Calculated properties

Sr₂Zn₄Ga₃Sn in No. 115 by r2SCAN (remark: metallic, and in good metals electrons carry most of the heat) => bulk over shear modulus 1.78, longitudinal sound speed 4.08 km/s, transverse sound speed 2.31 km/s, mean sound speed 2.57 km/s, Debye temperature 277 K, minimum lattice thermal conductivity 0.63 W/(m K)
C₂₄H₂₀FeN₁₀O₂ in No. 2 by r2SCAN+rVV10 => bulk over shear modulus 2.59, longitudinal sound speed 4.07 km/s, transverse sound speed 2.05 km/s, mean sound speed 2.30 km/s, Debye temperature 315 K, minimum lattice thermal conductivity 0.96 W/(m K)
ErCuW₂O₈ in No. 2 by r2SCAN => bulk over shear modulus 1.95, longitudinal sound speed 4.67 km/s, transverse sound speed 2.57 km/s, mean sound speed 2.87 km/s, Debye temperature 367 K, minimum lattice thermal conductivity 1.0 W/(m K)
Sc₂IrPd₃Si₄ in No. 115 by r2SCAN (remark: metallic, and in good metals electrons carry most of the heat) => bulk over shear modulus 3.13, longitudinal sound speed 5.61 km/s, transverse sound speed 2.65 km/s, mean sound speed 2.99 km/s, Debye temperature 353 K, minimum lattice thermal conductivity 0.96 W/(m K)
ZrNbAl₆ in No. 123 by r2SCAN (remark: metallic, and in good metals electrons carry most of the heat) => bulk over shear modulus 1.16, longitudinal sound speed 7.78 km/s, transverse sound speed 4.93 km/s, mean sound speed 5.42 km/s, Debye temperature 632 K, minimum lattice thermal conductivity 1.5 W/(m K)
YMn6Sn4Ge2 in P6/mmm by r2SCAN (remark: metallic, and in good metals electrons carry most of the heat) => bulk over shear modulus 1.18, longitudinal sound speed 4.36 km/s, transverse sound speed 2.75 km/s, mean sound speed 3.02 km/s, Debye temperature 344 K, minimum lattice thermal conductivity 0.80 W/(m K)
V₅W₅Cr₂ in No. 12 by r2SCAN (remark: metallic, and in good metals electrons carry most of the heat) => bulk over shear modulus 2.78, longitudinal sound speed 5.49 km/s, transverse sound speed 2.71 km/s, mean sound speed 3.04 km/s, Debye temperature 375 K, minimum lattice thermal conductivity 1.0 W/(m K)
NiRuF₆ in No. 148 by r2SCAN+U => bulk over shear modulus 1.32, longitudinal sound speed 4.21 km/s, transverse sound speed 2.59 km/s, mean sound speed 2.86 km/s, Debye temperature 370 K, minimum lattice thermal conductivity 0.99 W/(m K)
Yb₃AuIn₃Ge₂ in No. 189 by r2SCAN (remark: metallic, and in good metals electrons carry most of the heat) => bulk over shear modulus 1.67, longitudinal sound speed 3.49 km/s, transverse sound speed 2.01 km/s, mean sound speed 2.24 km/s, Debye temperature 235 K, minimum lattice thermal conductivity 0.52 W/(m K)
CoF2 in Pbcn by r2SCAN+U => bulk over shear modulus 2.95, longitudinal sound speed 5.78 km/s, transverse sound speed 2.79 km/s, mean sound speed 3.14 km/s, Debye temperature 413 K, minimum lattice thermal conductivity 1.2 W/(m K) [lab value: CoF2 (rutile, P42/mnm): longitudinal speed of sound = 5.44 km/s (polycrystal), transverse speed of sound = 2.922 km/s (298 K, isotropic Hill average from single-crystal elastic constants, resonance), Debye temperature = 428.1 K (298 K, from elastic constants, from Hill average sound velocities at room temperature, resonance)]
(C₄H₄N₂)(C₆H₂O₂F₄) in No. 2 by r2SCAN+rVV10 => bulk over shear modulus 1.99, longitudinal sound speed 3.79 km/s, transverse sound speed 2.08 km/s, mean sound speed 2.32 km/s, Debye temperature 321 K, minimum lattice thermal conductivity 0.96 W/(m K)
cubic CaZrF₆ by r2SCAN => bulk over shear modulus 2.52, longitudinal sound speed 5.97 km/s, transverse sound speed 3.04 km/s, mean sound speed 3.41 km/s, Debye temperature 377 K, minimum lattice thermal conductivity 0.93 W/(m K)
La₂MnCrO₆ in No. 2 by r2SCAN+U => bulk over shear modulus 2.03, longitudinal sound speed 6.47 km/s, transverse sound speed 3.53 km/s, mean sound speed 3.94 km/s, Debye temperature 511 K, minimum lattice thermal conductivity 1.4 W/(m K)
KNaPrTaO₅ in No. 129 by r2SCAN => bulk over shear modulus 2.05, longitudinal sound speed 4.92 km/s, transverse sound speed 2.67 km/s, mean sound speed 2.98 km/s, Debye temperature 358 K, minimum lattice thermal conductivity 0.93 W/(m K)
C₂₁H₃₀CuF₆Sb in No. 146 by r2SCAN+rVV10 => bulk over shear modulus 2.85, longitudinal sound speed 3.25 km/s, transverse sound speed 1.59 km/s, mean sound speed 1.78 km/s, Debye temperature 261 K, minimum lattice thermal conductivity 0.87 W/(m K)
SrCu(TeO₃)₂ in No. 15 by r2SCAN => bulk over shear modulus 2.17, longitudinal sound speed 3.95 km/s, transverse sound speed 2.11 km/s, mean sound speed 2.36 km/s, Debye temperature 276 K, minimum lattice thermal conductivity 0.70 W/(m K)
BaCu₄TiO(PO₄)₄ in No. 90 by r2SCAN => bulk over shear modulus 2.02, longitudinal sound speed 5.61 km/s, transverse sound speed 3.06 km/s, mean sound speed 3.42 km/s, Debye temperature 442 K, minimum lattice thermal conductivity 1.2 W/(m K)
Ag₂Zn(SCN)₄ in No. 15 by r2SCAN => bulk over shear modulus 1.94, longitudinal sound speed 2.76 km/s, transverse sound speed 1.52 km/s, mean sound speed 1.70 km/s, Debye temperature 185 K, minimum lattice thermal conductivity 0.43 W/(m K)
TiVWCr in No. 216 by r2SCAN (remark: metallic, and in good metals electrons carry most of the heat) => bulk over shear modulus 2.57, longitudinal sound speed 5.38 km/s, transverse sound speed 2.73 km/s, mean sound speed 3.05 km/s, Debye temperature 375 K, minimum lattice thermal conductivity 1.0 W/(m K)
Ca₆N₂Se₃ in No. 167 by r2SCAN => bulk over shear modulus 1.41, longitudinal sound speed 5.61 km/s, transverse sound speed 3.39 km/s, mean sound speed 3.75 km/s, Debye temperature 399 K, minimum lattice thermal conductivity 0.88 W/(m K)
Gd4Zr3O12 in P-1 by r2SCAN => bulk over shear modulus 2.25, longitudinal sound speed 6.12 km/s, transverse sound speed 3.23 km/s, mean sound speed 3.61 km/s, Debye temperature 451 K, minimum lattice thermal conductivity 1.2 W/(m K)
Cu₃ZnCr₈Se₁₆ in No. 160 by r2SCAN (remark: metallic, and in good metals electrons carry most of the heat) => bulk over shear modulus 2.64, longitudinal sound speed 4.59 km/s, transverse sound speed 2.30 km/s, mean sound speed 2.58 km/s, Debye temperature 282 K, minimum lattice thermal conductivity 0.69 W/(m K)
VMn₃Ga₂C₂ in No. 156 by r2SCAN (remark: metallic, and in good metals electrons carry most of the heat) => bulk over shear modulus 1.54, longitudinal sound speed 6.65 km/s, transverse sound speed 3.93 km/s, mean sound speed 4.35 km/s, Debye temperature 573 K, minimum lattice thermal conductivity 1.6 W/(m K)
YRuBN in No. 129 by r2SCAN (remark: metallic, and in good metals electrons carry most of the heat) => bulk over shear modulus 2.29, longitudinal sound speed 6.85 km/s, transverse sound speed 3.60 km/s, mean sound speed 4.02 km/s, Debye temperature 515 K, minimum lattice thermal conductivity 1.4 W/(m K)